crystal; space group; system; theory; result
MnWI5; Ama2, orthorhombic; transition: Néel; r²SCAN linear response; linear-response Curie–Weiss temperature ΘCW -350 K
Cs2GeSe3; C2/m, monoclinic; -; DFT-HSE06; calculated bandgap 2.67 eV
Li3BO3; R3, rhombohedral; -; DFT-r2SCAN; ΔEf -2.35 eV per atom
orthorhombic perovskite RbNbO3; -; -; DFT-HSE06; calculated bandgap 3.76 eV
tolbachite (CuCl2); -; -; DFT-HSE06; calculated minimum direct band gap 2.90 eV
NiFe2TcO6; R32, rhombohedral; transition: Curie; r²SCAN+U fit to orders; Weiss temperature θ from a fit to spin-configuration energies -976 K
MgHfO3; R-3, rhombohedral; -; r²SCANh; "calculated minimum direct band gap 6.56 eV; theoretical density 7.30 g/cm³; E_hull (compound itself excluded from the hull) 61 meV per atom"
BaPdP2; Cmcm; -; DFT-PBE; ΔEf -0.86 eV per atom